Formula & Symmetry & Theory & Result \\
\hline
Be$_2$CdZn$_2$Te$_5$ & I-4m2, no. 119 & PET-MAD-S 1.6 (machine-learned potential) & formation energy from the elements -0.51 eV/atom \\
CuGaSiSe$_4$ & I-4, no. 82 & LDA & calculated electronic band gap 1.34 eV \\